Computed values

Compound  Space group  System  Method  Remark  Maximum stable charge state [e]  Lowest charge state that is stable [e]
Zn4SeS3  P-43m  molybdenum interstitial (Mo_i), alloy with ordered site occupancies  r2SCAN with HSE06 band edges  a lower state may be missing  3  -1
Al2SbAs  P-4m2  substitutional carbon on the arsenic site (C_As), alloy with ordered site occupancies  DD-RSH-CAM  this method missed its lab check  0.00  -1
MgZnSe2  P-4m2  boron interstitial (B_i), alloy with ordered site occupancies  DD-RSH-CAM  a lower state may be missing; this method missed its lab check  3  -1
B-Nb2O5  C2/c  substitutional bismuth on the niobium site (Bi_Nb)  DD-RSH-CAM  a further charge may be stable  1  -2